First-principles data

## SiCl<sub>2</sub>I<sub>2</sub> adsorbate on Mo<sub>5</sub>Si<sub>3</sub>(110), Si-terminated
rev-vdW-DF2 results
d<sub>min</sub>(I–Mo), adsorbate I to surface Mo: 2.83 Å
intramolecular Cl–Si bond length of the adsorbed species: 2.06 Å
longest intra-adsorbate Si-I bond length: 2.66 Å